Calculated properties

compound; case; method; remark; result
normal-density SiO₂ continuous random network generated by bond switching; reaction Si-O + HF → Si-F + H-O of one molecule with one Si-O bond, at one typical 1.62 Å bond of the attacked SiO4 unit, leaving O shared by 2 Si with a bond angle of 157°, molecule adjacent prior to reaction; r2SCAN+rVV10; the glass is a bond-switching model; "Si···O separation of the attacked centre and the leaving atom 1.62 Å; Si···F separation of the attacked centre and the guest molecule's F 3.54 Å; distance between the attacking molecule's fluorine and the transferring hydrogen 0.95 Å; O(leaving)–H(transferred) distance 3.28 Å"
organosilicate glass (SiCOH) with two methyl groups to three Si (modelled as Si27C18O45H54); reaction Si-O + H2S → Si-SH + H-O of one molecule with one Si-O bond, at one 1.62 Å bond picked as typical, with the attacked Si bonded to 3 O and 1 C, and the leaving O to 2 Si at an angle of 150° to the bond, with the molecule beside it, before it reacts; r2SCAN+rVV10; the glass is a bond-switching model; "Si···O separation of the attacked centre and the leaving atom 1.62 Å; Si···S separation of the attacked centre and the guest molecule's S 5.52 Å; distance between the attacking molecule's sulfur and the transferring hydrogen 1.34 Å; O(leaving)–H(transferred) distance 3.52 Å"